- rhombohedral BiSbTe3 [R3m], nanosheet, 3L: HSE06@PBE (remark: doubtful) electron affinity 4.15 eV